Si6C5Ge [Cm], (001) biaxial strain, ε = -0.5%
functional: DFT-PBE
mean atomic volume: 11.8 Å³/atom